Simulation summary

r2SCAN run on TaTi₂VO₈ (Pmmm) finished: volumetric mass density = 5.856 g cm⁻³, mean NN distance = 1.967 Å, lattice parameter a = 2.992 Å, b lattice parameter = 6.557 Å, c lattice constant = 6.584 Å, mean V-site bond distance (CN = 6) = 2.012 Å
PBEsol run on orthorhombic tridymite (SiO₂) (C222₁), +4.5% uniaxial strain along [010], other dimensions held finished: low-frequency dielectric constant = 3.9 [observed: unstrained SiO2 (amorphous, fused quartz): static permittivity 3.9 (at 1 MHz)]
MACE-MPA-0 (machine-learned potential) run on La₂GaYO₆ (R-3) finished: bulk elastic modulus = 123 GPa
PBE run on YCr₅Fe₇ (Imm2), +2% biaxial strain in the (001) plane (remark: doubtful) finished: total magnetic moment per atom = 0.64 μ_B/atom
r2SCAN run on Ni4SiGe3 (Pmn21), -3% uniaxial strain along [001] finished: V/N = 12.8 Å^3/atom
PBEsol run on rhombohedral perovskite KNbO₃ finished: calculated direct band gap = 3.028 eV
SevenNet-0 (machine-learned potential) run on ordered Si₀.₅Ge₀.₅ (P1) (remark: doubtful) finished: V/N = 20.5 Å^3/atom
PBEsol run on Ba₃Ru₂O₇ (I4/mmm), +2% uniaxial strain along [001], other dimensions held finished: spin polarisation in the vicinity of the Fermi level = -4.08 %, E_strained − E_unstrained = 2.767 meV atom⁻¹, applied uniaxial stress (σ > 0 for tension) = 3.737 GPa